The (001) surface of LaNiSi2 in Cmcm (no spin) was studied in LDA, where its surface energy equals 1.6 J/m2.
The (010) facet of Si3O3N2 in Cmc2_1, #36 was studied in r2SCAN, where its surface energy equals 2.2 J/m2.